Calculated properties

At the r2SCAN level, Sc₂Ru₅SnB₂ [P4/mbm, No. 127] shows a nearest neighbours (Ru–B) of 2.18 Å, a nearest neighbours (Ru–Sn) of 2.69 Å and a nearest neighbours (Sc–B) of 2.72 Å. According to r2SCAN, Zr₄PdCu₃ [Cm, No. 8] has a nearest neighbours (Cu–Cu) of 2.62 Å, a nearest neighbours (Pd–Cu) of 2.65 Å, a nearest neighbours (Zr–Cu) of 2.67 Å and a nearest neighbours (Zr–Pd) of 2.69 Å. At the r2SCAN level, wadeite-type Rb₂ZrSi₃O₉ shows a nearest neighbours (Si–O) of 1.60 Å, a nearest neighbours (Zr–O) of 2.09 Å and a nearest neighbours (Rb–O) of 2.96 Å. At the r2SCAN level, Sr₃Zn₂Ge₄ [C2/m, No. 12] shows a nearest neighbours (Zn–Ge) of 2.43 Å and a nearest neighbours (Sr–Ge) of 3.26 Å. At the r2SCAN+rVV10 level, FrCmPo₂ [R3̄m, No. 166] shows a nearest neighbours (Cm–Po) of 3.24 Å and a nearest neighbours (Fr–Po) of 3.92 Å. At the r2SCAN level, Sc₆Mg₂₃ [Fm3̄m, No. 225] shows a nearest neighbours (Mg–Mg) of 2.84 Å and a nearest neighbours (Sc–Mg) of 3.26 Å. At the r2SCAN+U level, Ba₂LaMoO₆ [C2/m, No. 12] shows a nearest neighbours (Mo–O) of 1.91 Å, a nearest neighbours (La–O) of 2.36 Å and a nearest neighbours (Ba–O) of 2.74 Å. According to r2SCAN, Y₃Ga₅HfO₁₄ [P321, No. 150] has a nearest neighbours (Ga–O) of 1.80 Å, a nearest neighbours (Hf–O) of 2.08 Å and a nearest neighbours (Y–O) of 2.25 Å. At the r2SCAN level, Ti₃AlO [Pm3̄m, No. 221] shows a nearest neighbours (Ti–O) of 2.05 Å and a nearest neighbours (Ti–Al) of 2.90 Å. At the r2SCAN+rVV10 level, BaPtAgSb₂ [P4/nmm, No. 129] shows a nearest neighbours (Pt–Sb) of 2.67 Å, a nearest neighbours (Ag–Sb) of 2.87 Å and a nearest neighbours (Ba–Sb) of 3.60 Å. At the r2SCAN+U level, SrTiF₅ [P2₁/c, No. 14] shows a nearest neighbours (Ti–F) of 1.91 Å and a nearest neighbours (Sr–F) of 2.44 Å. At the r2SCAN+rVV10 level, Y₈P₃Te₃S [R3̄m, No. 166] shows a nearest neighbours (Y–P) of 2.75 Å, a nearest neighbours (Y–S) of 2.82 Å and a nearest neighbours (Y–Te) of 3.08 Å. At the r2SCAN level, Sc₅IrAu₄ [P4/mmm, No. 123] shows a nearest neighbours (Sc–Ir) of 2.82 Å and a nearest neighbours (Sc–Au) of 2.91 Å. According to r2SCAN, RbRhUS₃ [Cmcm, No. 63] has a nearest neighbours (Rh–S) of 2.32 Å, a nearest neighbours (U–S) of 2.69 Å and a nearest neighbours (Rb–S) of 3.37 Å. According to r2SCAN, Ce₂Ir₄GeSi₃ [P4̄m2, No. 115] has a nearest neighbours (Ir–Si) of 2.38 Å, a nearest neighbours (Ir–Ge) of 2.46 Å and a nearest neighbours (Ce–Ir) of 3.16 Å. At the r2SCAN level, VMoRuPt [Pmmm] shows a nearest neighbours (Mo–Ru) of 2.70 Å and a nearest neighbours (V–Pt) of 2.70 Å. According to r2SCAN, Zr₃Pt₁₂Al [P4/mmm, No. 123] has a nearest neighbours (Pt–Al) of 2.76 Å, a nearest neighbours (Pt–Pt) of 2.76 Å and a nearest neighbours (Zr–Pt) of 2.81 Å. According to r2SCAN, Zn2AsCl [I-42d] has a nearest neighbours (Zn–As) of 2.36 Å and a nearest neighbours (Zn–Cl) of 2.61 Å. According to r2SCAN+rVV10, In₄SnSe₈ [R3m, No. 160] has a nearest neighbours (In–Se) of 2.58 Å and a nearest neighbours (Sn–Se) of 2.65 Å. According to r2SCAN+rVV10, Tm₂CBrCl [P3m1, No. 156] has a nearest neighbours (Tm–C) of 2.47 Å, a nearest neighbours (Tm–Cl) of 2.71 Å and a nearest neighbours (Tm–Br) of 2.84 Å. At the r2SCAN level, Ca₂IrSn₈ [P4/mmm, No. 123] shows a nearest neighbours (Ir–Sn) of 2.80 Å, a nearest neighbours (Sn–Sn) of 3.04 Å and a nearest neighbours (Ca–Sn) of 3.31 Å. At the r2SCAN level, Sc₆Rh₅Zn [Immm, No. 71] shows a nearest neighbours (Sc–Rh) of 2.77 Å and a nearest neighbours (Sc–Zn) of 2.81 Å. At the r2SCAN+rVV10 level, W₂MoTe₄Se₂ [P6̄m2, No. 187] shows a nearest neighbours (Mo–Se) of 2.56 Å and a nearest neighbours (W–Te) of 2.71 Å. According to r2SCAN, Na₄PbGe₂S₆ [C2, No. 5] has a nearest neighbours (Ge–S) of 2.22 Å, a nearest neighbours (Na–S) of 2.86 Å and a nearest neighbours (Pb–S) of 3.00 Å. At the r2SCAN level, Cr4RuIr [F-43m] shows a nearest neighbours (Cr–Cr) of 2.34 Å, a nearest neighbours (Cr–Ru) of 2.74 Å and a nearest neighbours (Cr–Ir) of 2.75 Å. At the r2SCAN level, Sc₂MgGeC [P4/mmm, No. 123] shows a nearest neighbours (Mg–C) of 2.12 Å, a nearest neighbours (Sc–C) of 2.23 Å and a nearest neighbours (Sc–Ge) of 3.08 Å. According to r2SCAN+rVV10, Tl2CS3 [C2/c] has a nearest neighbours (C–S) of 1.71 Å and a nearest neighbours (Tl–S) of 3.06 Å. According to r2SCAN, Sc₂MnAg [P4/mmm, No. 123] has a nearest neighbours (Sc–Mn) of 2.92 Å and a nearest neighbours (Sc–Ag) of 2.97 Å. At the r2SCAN level, La2IrPtZn [P4/nmm] shows a nearest neighbours (Pt–Zn) of 2.64 Å and a nearest neighbours (La–Ir) of 2.71 Å. At the r2SCAN level, RhPdPt₂ [R3̄m, No. 166] shows a nearest neighbours (Rh–Pt) of 2.74 Å and a nearest neighbours (Pd–Pd) of 2.76 Å. According to r2SCAN+U+rVV10, K₅V₃Br₁₂ [P6̄2m, No. 189] has a nearest neighbours (V–Br) of 2.60 Å and a nearest neighbours (K–Br) of 3.20 Å. At the r2SCAN level, RhPt₂Ga₈ [C2/m, No. 12] shows a nearest neighbours (Rh–Ga) of 2.49 Å and a nearest neighbours (Pt–Ga) of 2.54 Å.